- ordered AgAl0.5Ga0.5SeTe (space group C2): DFT-PBEsol excess enthalpy over a mechanical mixture of I212121 AgAlSeTe and I212121 AgGaSeTe 0.909 meV atom⁻¹